First-principles data

[scalar-relativistic r2SCAN] single gas-phase pair of neutral Co and Cs atoms, ΔE = E_pair − ΣE_atom, lowest electronic state identified (remark: not checked against measurements): interatomic potential energy U(r) at r = 0.7 Å = 686.7 eV, interatomic potential energy U(r) at r = 0.8 Å = 415.1 eV, interatomic potential energy U(r) at r = 0.9 Å = 249.5 eV
[transition-state theory on ωB97M-V//r2SCAN+rVV10] a-Al2O3 (7.2 OH/nm²), reaction C3H9OSi* + H* → C3H10OSi at a full inhibitor layer of (diethylamino)trimethylsilane (bound by SiMe3(NEt2) + H* → SiC3H9* + C4H11N; 2.7 per nm²), simulation cell cross-section 1.11 nm² (remark: r2SCAN+rVV10 missed its lab check on layers' densities and losses; one patch of a glass that a learned potential made; the slab has a lower form): base-10 logarithm of the per-site net rate in s⁻¹ at 150 °C, assuming no competing reactions = 2.4, base-10 logarithm of the per-site net rate in s⁻¹ at 250 °C, assuming no competing reactions = 5.5, base-10 logarithm of the per-site net rate in s⁻¹ at 350 °C, assuming no competing reactions = 7.6, base-10 logarithm of the per-site net rate in s⁻¹ at 450 °C, assuming no competing reactions = 9.1
[DFT-r2SCAN] diamond cubic Si in Fd-3m, N-H pair (N_Si–H_i), charge 0, C3v symmetry, local vibrational mode: the highest of 3, mainly a stretch of Si-H: fraction of the mode's kinetic energy localized on the defect's H atom = 0.97, fractional contribution to the mode kinetic energy from a Si neighbour 1.47 Å away from the H of the defect = 0.03, angular deviation from ⟨111⟩ of the motion of the hydrogen atom in the defect = 0 °
[r2SCAN + Boltzmann transport with a constant mean free path] B2 CaHg, r2SCAN-optimized geometry (remark: this method missed its lab check; the mean Hall coefficient's sign depends on the scattering that is assumed; the bands' parts of the mean Hall coefficient nearly cancel, so unequal scattering could change even its sign): weak-field ordinary Hall coefficient at 295 K = 0.370 ×10⁻¹⁰ m³/C